Calculated properties

Crystal, Symmetry, System, Functional, Workfunction [eV]
LiCdBi, Pnma, (100) surface, r²SCAN+rVV10, 3.76
(112)-oriented Al9Ir2La surface, I4_1/amd, -, DFT-r2SCAN, 4.05
AuIn2, Fm-3m, (331) surface, r²SCAN+rVV10, 4.30
(201)-oriented NbSn surface, P2_13, -, DFT-r2SCAN, 4.29
(111)-oriented B2Ru2Sr surface, Fddd, -, DFT-r2SCAN, 2.62
(100)-oriented Ge2InPr2 surface, P4/mbm, -, DFT-r2SCAN, 3.68
(10-12)-oriented BaPtZn surface, P6_3/mmc, -, DFT-r2SCAN, 2.81
(110)-oriented CGaTi3 surface, Pm-3m, -, DFT-PBEsol, 2.70
(010)-oriented Bi2La3Te surface, Immm, -, r²SCAN+rVV10, 3.09
Mg2PdCd2, I4/mmm, (001) surface, DFT-r2SCAN, 3.86
(110)-oriented Cu2Nb3 surface, I4/mmm, -, DFT-PBEsol, 4.62
(20-1)-oriented Ca3NiSn3 surface, C2/m, spin-paired calculation, DFT-r2SCAN, 2.70
(100)-oriented BNiTa4 surface, P4/mcc, spin-paired calculation, DFT-r2SCAN, 4.07
(100)-oriented AgBa8N8O16Ta7 surface, P4mm, -, DFT-r2SCAN, 5.51
(23-1)-oriented ordered TiGe0.25Si1.75 surface, P-1, -, DFT-r2SCAN, 4.48
(201)-oriented HfIn surface, P4/mmm, -, r²SCAN+rVV10, 4.05
Sr8LuHf7N16, C2/m, (12-1) surface, DFT-r2SCAN, 3.22
(10-2)-oriented C3Co2Tb4 surface, P2/m, -, DFT-r2SCAN, 3.76
(114)-oriented AlTi5Zn2 surface, I4/mmm, -, DFT-r2SCAN, 4.38
(20-1)-oriented Ge2Re surface, C2/m, -, DFT-r2SCAN, 4.57
(10-13)-oriented Al4Pr3Si6 surface, P-3m1, -, DFT-r2SCAN, 3.54
MnFe2Ge3, Cmmm, (001) surface, DFT-r2SCAN, 5.00
(10-12)-oriented CLa5Sn3 surface, P6_3/mcm, -, DFT-r2SCAN, 2.61
(107)-oriented La4O2Si surface, I4/mmm, -, DFT-r2SCAN, 2.80
(10-12)-oriented LaNiZn surface, P-62m, spin-paired calculation, DFT-r2SCAN, 2.98
GdMgNi4, F-43m, (110) surface, DFT-r2SCAN, 3.90
B2 NiGa, Pm-3m, "(110) surface, no spin", DFT-r2SCAN, 4.84
(221)-oriented IrMoTi2 surface, Fm-3m, -, r²SCAN+rVV10, 3.98
(171)-oriented CuHf2Si4 surface, Cmcm, -, DFT-r2SCAN, 4.45
(11-21)-oriented Be5Hf surface, P6/mmm, -, DFT-r2SCAN, 4.65
(10-11)-oriented Pt3Te8 surface, R-3, -, r²SCAN+rVV10, 4.71
(105)-oriented NdNi2Sb2 surface, I4/mmm, spin-paired calculation, DFT-r2SCAN, 3.55